We ran PET-OMAD-S (machine-learned potential) on hafnium aluminum carbide (Hf$_{2}$Al$_{3}$C$_{4}$) (P6$_{3}$/mmc) and found that its heat of formation is -0.53 eV per atom. When sodium lanthanum hafnium oxide (NaLaHf$_{2}$O$_{6}$) (Fm$\bar{3}$m) is calculated with r²SCAN, the heat of formation is -3.52 eV per atom. We ran rVV10 on BiGe$_{2}$S$_{5}$V (P3m1) (6 GPa) and found that its (V − V$_{0}$)/V$_{0}$ is -9.059 %. We ran PET-OMat-S+D3(BJ) (machine-learned potential) on Sc3Al2N5 (R-3m) (+1.6% biaxial strain in the (0001) plane) and found that its E$_{strained}$ − E$_{unstrained}$ is 8.258 meV/atom and its mean in-plane stress σ$_{∥}$ (positive = tensile) is 8.005 GPa.